First-principles data

crystal  symmetry  system  method  remark  smallest-magnitude principal value of the ²⁷Al hyperfine tensor [MHz]  aluminum-27 A-tensor principal value ranked second by magnitude [MHz]  aluminum-27 A-tensor principal value with the largest magnitude [MHz]
wurtzite AlN  P63mc, no. 186  H in an interstitial position next to an Al monovacancy, charge -1, spin 1/2, about Cs symmetry, nucleus: Al with 4 N at 1.89 to 1.91 Å, 2.8 Å from the atom with the most spin  HSE06  the isotropic part lacks core polarization  3.22  3.22  4.32
alpha-Al2O3  -  Fe substitutional on Al, charge -1, spin 2, about C1 symmetry, nucleus: Al with 6 O at 1.86 to 1.99 Å, 3.44 Å from the atom with the most spin  HSE06  the isotropic part lacks core polarization  1.02  1.16  2.76